When ordered Sn0.5Ge0.5TiO4 (space group Pmmm) is calculated with HSE06+D3(BJ) (remark: doubtful: it includes the strain energy of another functional's geometry), the mixing energy relative to GeTiO$_{4}$ and SnTiO$_{4}$ in the Pmmm structure is 16.16 meV atom⁻¹.